Simulation summary

We ran r2SCAN+U on monoclinic CaLaNiFeO6 [Pc] and found that its distance between the nearest iron and oxygen atoms is 1.89 Å, its distance between the nearest nickel and oxygen atoms is 1.98 Å, its distance between the nearest calcium and oxygen atoms is 2.37 Å and its distance between the nearest lanthanum and oxygen atoms is 2.42 Å. We ran r2SCAN+U on tetragonal Ac2ZnCrO6 [P4/mmm] and found that its distance between the nearest chromium and oxygen atoms is 1.87 Å, its distance between the nearest zinc and oxygen atoms is 1.98 Å and its distance between the nearest actinium and oxygen atoms is 2.80 Å. When orthorhombic Pd6CuZn5 [Cmmm] is calculated with r²SCAN, the distance between the nearest palladium and zinc atoms is 2.60 Å and the distance between the nearest palladium and copper atoms is 2.63 Å. When monoclinic Cs2PuO2Cl4 [C2/m] is calculated with r2SCAN+U, the distance between the nearest plutonium and oxygen atoms is 1.74 Å, the distance between the nearest plutonium and chlorine atoms is 2.68 Å and the distance between the nearest cesium and chlorine atoms is 3.56 Å. When SrNi2Sb2 [I4/mmm] is calculated with r²SCAN, the distance between the nearest nickel and antimony atoms is 2.51 Å and the distance between the nearest strontium and antimony atoms is 3.49 Å. We ran r²SCAN on trigonal Ti8In4BN3 [P-3m1] and found that its distance between the nearest titanium and nitrogen atoms is 2.10 Å, its distance between the nearest titanium and boron atoms is 2.16 Å and its distance between the nearest titanium and indium atoms is 2.98 Å. We ran r2SCAN+rVV10 on C5H14Cl2N2O3Pt [P-1] and found that its distance between the nearest hydrogen and chlorine atoms is 2.16 Å and its distance between the nearest platinum and chlorine atoms is 2.30 Å. When monoclinic Li2ErTmS4 [P2/m] is calculated with r²SCAN, the distance between the nearest thulium and sulfur atoms is 2.69 Å, the distance between the nearest erbium and sulfur atoms is 2.70 Å and the distance between the nearest lithium and sulfur atoms is 2.71 Å.